DFT results

[DFT-PBEsol] Al2Ba3Sn2 (Immm): average energy of a set of vacancies = 1.64 eV
[DFT-r2SCAN] AlCo3Si5 (C2/c): average energy of a set of vacancies = 1.64 eV
[DFT-r2SCAN] Mg2ScZn (F-43m): average energy of a set of vacancies = 0.26 eV
[DFT-r2SCAN] Ga2PdZr (Pnma): average energy of a set of vacancies = 1.51 eV
[DFT-r2SCAN] MnIrSi (Pnma): average energy of a set of vacancies = 2.05 eV
[DFT-r2SCAN] BaIn2Mg2 (I4/mmm): average energy of a set of vacancies = 1.36 eV
[DFT-r2SCAN] SiTi (Cmcm): average energy of a set of vacancies = 2.16 eV
[DFT-r2SCAN] Mg7Pt2Au2 (Imm2): average energy of a set of vacancies = 0.89 eV